MgZn2Ga3 [Cmmm]
functional: DFT-r2SCAN
L* (CIELAB colour): 94
a*: 0.00
b* value: -1
chroma (C*_ab): 1